First-principles data

rhombohedral MgNiTi$_2$O$_6$ (space group R3) was studied in vdW-DF-C09, where its magnetization M equals 0.20 Bohr magnetons per atom.
trigonal Fe$_3$CoPtNi (space group P3m1) (under biaxial strain of -1.5% in the (0001) plane) was studied in LDA, where its magnetization M equals 1.41 Bohr magnetons per atom.
tetragonal MnFeNi$_6$ (space group P4/mmm) (under biaxial strain of -1.2% in the (001) plane) was studied in PBEsol, where its magnetization M equals 1.19 Bohr magnetons per atom.
Within PBE, rhombohedral La$_2$ZrCo$_{10}$Ni$_6$ (space group R3m) is found to have a magnetization M of 0.76 Bohr magnetons per atom.
Within PBE, BaCaVO4 (space group I4mm) is found to have a magnetization M of 0.12 Bohr magnetons per atom.
trigonal VW$_2$NbS$_8$ (space group P3m1) (+2.25% equibiaxial strain in (0001), other strain components zero) was studied in PBE+D3(BJ), where its magnetization M equals 0.08 Bohr magnetons per atom.
Within optB86b-vdW, cubic CoFe$_2$O$_4$ (space group Fd-3m) (under 5 GPa) is found to have a magnetization M of 0.71 Bohr magnetons per atom. As measured, CoFe2O4 (spinel, Fd-3m) at ambient pressure has a saturation moment per atom of 0.524 μB (0 K).
Within rSCAN, orthorhombic Fe$_3$Co$_4$Ni (space group Amm2) is found to have a magnetization M of 1.98 Bohr magnetons per atom.
Within PBEsol, orthorhombic HfZr$_2$Cr (space group Pmmm) (under biaxial strain of -1% in the (010) plane) is found to have a magnetization M of 0.45 Bohr magnetons per atom.
Within PBEsol, hexagonal FePtSb (space group P-62m) (under 6 GPa) is found to have a magnetization M of 0.79 Bohr magnetons per atom.
Within r²SCAN, monoclinic La$_2$Ru$_3$Fe$_3$Si$_4$ (space group P2/m) (-0.5% axial strain in the [010] direction) is found to have a magnetization M of 0.44 Bohr magnetons per atom.
Within r²SCAN, monoclinic HfV$_3$O$_8$ (space group Pm) is found to have a magnetization M of 0.25 Bohr magnetons per atom.
monoclinic V$_3$Mn$_3$Sn$_2$ (space group Pm) (+2% axial strain in the [010] direction) was studied in PBEsol (remark: doubtful), where its magnetization M equals 0.50 Bohr magnetons per atom.
Within WC, antifluorite K$_2$ReCl$_6$ (space group Fm-3m) is found to have a magnetization M of 0.33 Bohr magnetons per atom.
Within SCAN, orthorhombic MgNi$_2$O$_4$ (space group Fddd) (remark: not the ground state) is found to have a magnetization M of 0.00 Bohr magnetons per atom.
tetragonal RuCoGeSi (space group P4mm) (same cell size and shape as RuIrGeSi) was studied in PBEsol, where its magnetization M equals 0.15 Bohr magnetons per atom.
Within PBE, cubic LaFeAl$_2$O$_6$ (space group Fm-3m) (remark: not the ground state) is found to have a magnetization M of 0.50 Bohr magnetons per atom.
orthorhombic Ti$_2$VPtAl$_4$ (space group Pmmm) (under 4 GPa) was studied in PW91, where its magnetization M equals 0.25 Bohr magnetons per atom.
orthorhombic Ba$_4$Ni$_2$In$_2$O$_9$ (space group Fmmm) was studied in PBE+U, where its magnetization M equals 0.00 Bohr magnetons per atom.
Within PBE, cubic NdFeO$_3$ (space group Pm-3m) (under 5 GPa) (remark: not the ground state) is found to have a magnetization M of 0.63 Bohr magnetons per atom.
Within PBEsol, orthorhombic Mn$_4$InAlB$_4$ (space group Cmmm) (applied [001]–[100] shear of +1.5%) is found to have a magnetization M of 0.10 Bohr magnetons per atom.
GdCo5 (space group P6/mmm) (-4.5% uniaxial strain along [0001]) was studied in PBE, where its magnetization M equals 2.36 Bohr magnetons per atom. Experimentally, unstrained GdCo5 (CaCu5 type, P6/mmm) has a saturation moment per atom of 0.217 μB (1.4 K).
Within LDA, Fe2Co5 (space group I4/mmm) (-0.5% biaxial strain in the (001) plane) (remark: doubtful) is found to have a magnetization M of 0.29 Bohr magnetons per atom.
Within vdW-DF, Sr2ZrRuO6 (space group I4/m) (on the lattice of Sr2HfZrO6) is found to have a magnetization M of 0.20 Bohr magnetons per atom.
sarcopside-type Ni3P2O8 (space group P21/c) was studied in r²SCAN, where its magnetization M equals 0.46 Bohr magnetons per atom.
tetragonal Co$_2$NiIn (space group I4/mmm) was studied in PBE, where its magnetization M equals 0.83 Bohr magnetons per atom.
LaBiFe2O6 (space group R3) (+1.6% biaxial strain in the (0001) plane) was studied in PBEsol, where its magnetization M equals 0.60 Bohr magnetons per atom.
Within PBEsol, tetragonal WCrCN (space group I-4m2) (under 6 GPa) is found to have a magnetization M of 0.45 Bohr magnetons per atom.
Within r2SCAN+rVV10, WVS4 (space group P-6m2, hexagonal) is found to have a magnetization M of 0.15 Bohr magnetons per atom.
Within PBEsol, Ba2CeMoS6 (space group P4/mmm) is found to have a magnetization M of 0.14 Bohr magnetons per atom.
B2 FeRh was studied in LDA, where its magnetization M equals 2.09 Bohr magnetons per atom. Measurements on it find a saturation moment per atom of 1.85 μB (CsCl-type, polycrystal, 52.0 at.% Rh; high-temperature ferromagnetic phase, extrapolated to 0 K, magnetization).
Within PBEsol, trigonal Co$_5$PdNi$_4$ (space group P3m1) is found to have a magnetization M of 1.13 Bohr magnetons per atom.